{"formula": "CaPt2GeSi", "sg": "P4/nmm", "case": "(100) surface, 8.5 Å film", "xc": "rev-vdW-DF2", "remark": "doubtful: it includes the strain energy of another functional's geometry", "specific surface energy [J/m2]": 1.1}
{"formula": "ScY₃Mg₂(101) surface", "sg": "P4/mmm", "case": "10.4 Å slab", "xc": "r2SCAN+SOC", "remark": "doubtful: it includes the strain energy of another functional's geometry", "specific surface energy [J/m2]": 1.1}